- Ta₁₀W₈CoRu (I4/mmm): DFT-PBEsol cell volume per atom 16 Å³/atom
- Ca₂PbI₆ (P3̄1m), 2D sheet, 3 layers: HSE06+D3 VBM depth below vacuum 6.9 eV
- TaIrCo (P6₃/mmc), Nb on the Ta site, 8.33% Nb: DFT (LDA) electronic DOS in a window of about ±0.4 eV centered on the Fermi energy 0.682 states/eV per atom
- (010) MnBiS₂Cl surface (Pnma), 7.7 Å film: DFT (r2SCAN) (remark: not the ground state) magnetic moment per atom 1.0 μ_B/atom